O monovacancy close to the am-SiO2/beta-Ga2O3(-201) heterointerface, layer: amorphous SiO2, distance from interface 2: 3.1 Å, bonded atoms: 2 Si by TASK (remark: one site in one model; a metastable level in HSE06; not converged with the cell's size; the same calculation in HSE06 missed its lab check) → (+1/0) charge-state transition level above the valence-band edge of β-Ga2O3 1.88 eV
C on O's site with added H near the interface of amorphous Al2O3 on β-Ga2O3(-201), 3.4 Å into the β-Ga2O3 from interface 1 by TASK (remark: one site in one model; a metastable level in HSE06; includes a wider rearrangement of the stack; the same calculation in HSE06 missed its lab check) → (+3/+2) charge-state transition level above the valence-band edge of β-Ga2O3 1.95 eV